Calculated properties

| Compound | Space group | Method | Formation energy per atom [eV/atom] |
|---|---|---|---|
| CdGeZn₂O₄ | #10 | MACE-MPA-0 (machine-learned potential) | -1.2 |